According to r2SCAN with HSE06 band edges, K2ZrGe2O7 (C2/c, no. 15) has a n type limit below conduction band of 0.99 eV.
At the r2SCAN+rVV10 with HSE06 band edges level, Ba2P2S6 (P21/c) shows a n type limit below conduction band of 0.96 eV.
According to r2SCAN with HSE06 band edges, Zn4O(AsO4)2 (P2_1/c, no. 14) has a n type limit below conduction band of 0.21 eV.
According to r2SCAN with HSE06 band edges, LiMg4Os2H13 (P6_3/mmc, no. 194) (remark: only lower bounds) has a n type limit below conduction band of 1.25 eV.
According to r2SCAN+rVV10 with HSE06 band edges, hexagonal Rb3Sb (P6_3/mmc, no. 194) has a n type limit below conduction band of -0.84 eV.
According to r2SCAN with HSE06 band edges, LaAuO (P4/nmm, no. 129) (remark: The perfect crystal gains by a distortion that a defect or a carrier set off in another calculation, so it is probably unstable at 0 K, and these numbers are for the undistorted form) has a n type limit below conduction band of -0.81 eV.
According to r2SCAN with HSE06 band edges, CsSi(P2O7)F (P2_1, no. 4) (remark: only lower bounds) has a n type limit below conduction band of 2.26 eV.
According to r2SCAN with HSE06 band edges, TlHgGaF6 (P312, no. 149) (remark: only lower bounds) has a n type limit below conduction band of 1.91 eV.
At the r2SCAN+rVV10 with HSE06 band edges level, Ba2ZrS4 (I4/mmm) shows a n type limit below conduction band of -1.50 eV.
According to r2SCAN+rVV10 with HSE06 band edges, C6H4Ag2N8 (Pna21) has a n type limit below conduction band of 1.01 eV.
At the r2SCAN with HSE06 band edges level, BaTi2F10 (C2/c, no. 15) (remark: only lower bounds) shows a n type limit below conduction band of 0.04 eV.
According to r2SCAN with HSE06 band edges, TiAs2O7 (C2/c) (remark: only lower bounds) has a n type limit below conduction band of 0.31 eV.
At the r2SCAN+rVV10 with HSE06 band edges level, RbAuSe (Cmcm) shows a n type limit below conduction band of 0.97 eV.
At the r2SCAN with HSE06 band edges level, BaCa2(CO3)2F2 (Cmcm, no. 63) (remark: only lower bounds) shows a n type limit below conduction band of 1.85 eV.
According to r2SCAN+rVV10 with HSE06 band edges, BaMgBiF (P4/nmm) has a n type limit below conduction band of -0.19 eV.
At the r2SCAN with HSE06 band edges level, Ca2ZnO3 (Cmc2_1, no. 36) shows a n type limit below conduction band of 0.19 eV.